Calculated properties

Q: What does r2SCAN give for FePdPtAu (P4mm)?
A: The field gradient Vzz (Pt) is 3.11 ×10²¹ V/m², the field gradient's asymmetry (Pt) is 0.00, the field gradient Vzz (Au) is 2.15 ×10²¹ V/m², the field gradient's asymmetry (Au) is 0.00, the quadrupole coupling size (Au) is 28.4 MHz and the highest NQR line (Au) is 14.2 MHz.

Task: estimate the r2SCAN+rVV10 result for TlAgHgCl5 (C2/c).
Answer: field gradient Vzz (Ag) -7.67 ×10²¹ V/m², field gradient's asymmetry (Ag) 0.65, field gradient Vzz (Hg) 22.4 ×10²¹ V/m² and field gradient's asymmetry (Hg) 0.16

Q: What does r2SCAN give for CoIr (Pnma)?
A: The field gradient Vzz (Ir) is 2.88 ×10²¹ V/m² and the field gradient's asymmetry (Ir) is 0.14.

Task: estimate the r2SCAN result for SrCuAu$_2$ (R-3m).
Answer: field gradient Vzz (Au) 20.1 ×10²¹ V/m², field gradient's asymmetry (Au) 0.00, quadrupole coupling size (Au) 266 MHz and highest NQR line (Au) 133 MHz

Q: What does r2SCAN give for YbIr2 (Fd-3m)?
A: The field gradient Vzz (Ir) is -20.3 ×10²¹ V/m², the field gradient's asymmetry (Ir) is 0.00, the quadrupole coupling size (Ir) is 400 MHz and the highest NQR line (Ir) is 200 MHz.

Q: What does r2SCAN give for TiPd6Au2 (C2/m)?
A: The field gradient Vzz (Au) is -10.2 ×10²¹ V/m² and the field gradient's asymmetry (Au) is 0.04.

Task: estimate the r2SCAN result for Ba9In4N (I4/m).
Answer: field gradient Vzz (In) 3.30 ×10²¹ V/m², field gradient's asymmetry (In) 0.09, quadrupole coupling size (In) 61.7 MHz and highest NQR line (In) 10.3 MHz

Q: What does r2SCAN+rVV10 give for FePd$_2$Se$_6$ (C2/m)?
A: The field gradient Vzz (Fe) is -9.53 ×10²¹ V/m² and the field gradient's asymmetry (Fe) is 0.73.

Q: What does r2SCAN give for Ti$_3$PtZn$_2$ (P4mm)?
A: The field gradient Vzz (Pt) is -15.2 ×10²¹ V/m² and the field gradient's asymmetry (Pt) is 0.00.

Q: What does r2SCAN give for SrAuIn$_4$ (Cmcm)?
A: The field gradient Vzz (Au) is 2.68 ×10²¹ V/m² and the field gradient's asymmetry (Au) is 0.49.

Task: estimate the r2SCAN result for La$_3$Au$_2$In (P4/mmm).
Answer: field gradient Vzz (Au) 1.83 ×10²¹ V/m², field gradient's asymmetry (Au) 0.00, quadrupole coupling size (Au) 24.2 MHz and highest NQR line (Au) 12.1 MHz

Task: estimate the r2SCAN result for LaPtAuSn$_2$ (P4/nmm).
Answer: field gradient Vzz (Pt) -3.30 ×10²¹ V/m² and field gradient's asymmetry (Pt) 0.00

Q: What does r2SCAN+rVV10 give for Y$_4$PtTe$_3$ (Cmmm)?
A: The field gradient Vzz (Pt) is -29.0 ×10²¹ V/m² and the field gradient's asymmetry (Pt) is 0.41.

Q: What does r2SCAN give for Y$_2$PtGa$_2$ (C2/m)?
A: The field gradient Vzz (Pt) is 21.4 ×10²¹ V/m² and the field gradient's asymmetry (Pt) is 0.25.

Q: What does r2SCAN give for LaCu2Au4 (I4/mmm)?
A: The field gradient Vzz (Au) is 18.9 ×10²¹ V/m² and the field gradient's asymmetry (Au) is 0.33.

Task: estimate the r2SCAN result for Ag2Au4Sb (I4/mmm).
Answer: field gradient Vzz (Ag) -0.67 ×10²¹ V/m², field gradient Vzz (Au) 6.31 ×10²¹ V/m², field gradient's asymmetry (Au) 0.64, quadrupole coupling size (Au) 83.4 MHz and highest NQR line (Au) 44.5 MHz